{"formula": "a-InGaZnO4", "case": "Ga atom (bonded to 4 O; 3.07 Å from the defect) at an O vacancy holding one H (charge +1; as H on metal; the missing O was bonded to 1 In, 1 Ga and 2 Zn; nearest metals Ga at 2.0 Å, Zn at 2.2 Å, Zn at 2.4 Å, In at 3.0 Å and Ga at 3.1 Å)", "xc": "HSE06 on r²SCAN geometries", "remark": "such values missed their lab check; a learned potential made the glass", "⁷¹Ga quadrupole coupling constant (C_Q) [MHz]": -15.0}